Computed values

ωB97M-V//ωB97X-D3(BJ) gives the reaction MoO2F2⁺(g) → MoOF2⁺(g) + O(g) (remark: not checked against measurements) a D(0 K) of 3.58 eV.

transition-state theory on rev-vdW-DF2//r2SCAN+rVV10 predicts that the reaction HfI4 → HfI3* + I* on a-HfO2 with an OH site density of 6.7 sites/nm² (at a gas pressure of 10 Pa, in a 1.19 nm² simulation cell) (remark: this method missed its lab check on sticking probabilities; one patch of a glass that a learned potential made; the product can fall back, so it assumes a further step that takes 1 s) has a log10(r_net / s⁻¹) per site at 150 °C, competing reactions neglected of -4.6, a log10(r_net / s⁻¹) per site at 250 °C, competing reactions neglected of -3.8, a log10(r_net / s⁻¹) per site at 350 °C, competing reactions neglected of -3.3 and a log10(r_net / s⁻¹) per site at 450 °C, competing reactions neglected of -2.9.

rev-vdW-DF2 predicts that the reaction Ta(CH3NCH2)(N(CH3)2)4* → Ta(N(CH3)2)4* + CH3NCH2* on Si-terminated TaSi2(10-12) (remark: an earlier saddle may be higher) has a TS Ta···C distance (bond cleavage) of 3.41 Å, a magnitude of the imaginary vibrational wavenumber at the saddle point, slab kept rigid of 59 cm-1, a q_ads(TS), net Bader charge of -1.23 e and a ZPE correction to Ea,fwd of -0.02 eV.

LAK ΔSCF on r2SCAN geometries gives an O atom (neighbours In at 2.09 Å (which has 5 O), In at 2.16 Å (6 O), In at 2.19 Å (6 O); 3.59 Å from the defect) at an O vacancy (charge +2; the missing O was bonded to 2 In and 1 Ga; nearest metals Ga at 2.4 Å, In at 2.6 Å, Ga at 3.2 Å, In at 3.3 Å and Zn at 3.4 Å) in amorphous In-Ga-Zn-O (In:Ga:Zn = 3:1:2) (remark: not checked against measurements; a learned potential made the glass; without the cell's charged background, about 0.2 eV higher per unit of positive charge) an O 1s core-level shift (CLS) from the mean O binding energy in the pristine film of -0.11 eV.

transition-state theory on r2SCAN+rVV10 predicts that the reaction Si-O + H2 → Si-H + H-O of one molecule with one Si-O bond in amorphous silicon oxycarbide with 9% C and no H (modelled as Si42C10O64) (at one 1.61 Å bond picked as typical, with the attacked Si bonded to 4 O, and the leaving O to 2 Si at an angle of 129° to the bond) (remark: not checked against measurements; the glass is a bond-switching model; the attacked bond doesn't fully break; no tunnelling or back reaction) has a base-10 logarithm of the ZPE-inclusive rate prefactor in s⁻¹ at 25 °C of 13.0, an intrinsic rate constant at 400 °C with the molecule in place at the bond (log10 of the value in s⁻¹) of -4.6, a log10 of the reaction rate per bond in s⁻¹ at 400 °C, in equilibrium with the gas at 1 bar of -13.5, a base-10 logarithm of the ZPE-inclusive rate prefactor in s⁻¹ at 400 °C of 12.7, an intrinsic rate constant at 900 °C with the molecule in place at the bond (log10 of the value in s⁻¹) of 2.5 and a log10 of the reaction rate per bond in s⁻¹ at 900 °C, in equilibrium with the gas at 1 bar of -4.9.

rev-vdW-DF2 gives NH2NH adsorbed on Mo(110) precovered with 1.7 PhEt per nm² (1.75 nm² cell, PhEt: ethylbenzene) (remark: this method missed its lab check on clean surfaces; the search may have missed a lower arrangement of the layer; the clean surface's cell may differ in width) a change in E_ads with respect to the pristine surface (positive = less strongly bound) of 0.24 eV.

r2SCAN ΔSCF on HSE06 geometries gives a Ga atom (bonded to 4 N at 1.95 to 1.96 Å; 6.1 Å into the Al0.25Ga0.75N from the interface at the N face (000-1) of GaN) in a stack of pseudomorphic Al0.25Ga0.75N on GaN(0001) (remark: atoms' shifts narrowly missed their lab check; one small model of the interface; the alloy is an ordered stand-in; includes this model's interface dipole) a Ga 2p chemical shift from the average binding energy in the bulk-like region of the GaN of 0.10 eV.

DFT-PBEsol gives t-phase HfO2 (space group P42/nmc) with 6.25 cation% Te (relaxed lattice parameters and positions (zero stress), one Hf30Te2O64 SQS, no configurational averaging) (remark: the same calculation in r2SCAN+rVV10 missed its lab check; the tetragonal cell is distorted, and is tetragonal only on average) a one third of the trace of the static dielectric tensor at fixed strain of 36.7, a lowest principal clamped static permittivity ε^S of 23.3, an intermediate principal value of the clamped static dielectric tensor of 38.2 and a highest principal component of the static clamped-strain permittivity of 48.5.